We ran r2SCAN on an O atom (bonded to 3 Ga; 3.70 Å from the defect) at an O vacancy holding one H (charge -1; as H on metal; the missing O was bonded to 1 In and 2 Ga; nearest metals Ga at 1.9 Å, In at 2.0 Å, Ga at 2.4 Å, Ga at 3.4 Å and Ga at 3.6 Å) in amorphous ternary oxide containing indium and gallium in a mole ratio of 1 to 5 (remark: such values missed their lab check; a learned potential made the glass; metals trap two of the electrons, and in HSE06 such forms are almost never as stable as charge +1) and found that its ¹⁷O quadrupole coupling C_Q (eQV_zz/h) is 5.85 MHz and its asymmetry ηQ of the quadrupole coupling tensor is 0.10.